Calculated properties

Measurements on CaGeO3 (perovskite, Pnma) find a static permittivity of 25 (approximate, decompressed high-pressure phase, infrared reflectivity). According to DFT-PBEsol, CaGeO3 perovskite in Pnma (+1% uniaxial strain along [001], other dimensions held) has a static dielectric constant of 20.4. Experimentally, unstrained TiO2 (rutile, P42/mnm) has a static permittivity of 173 (single crystal, along the principal crystal axis). According to DFT (r2SCAN), TiO₂-II in Pbcn (-1.5% biaxial strain in the (001) plane) has a static dielectric constant of 62.9.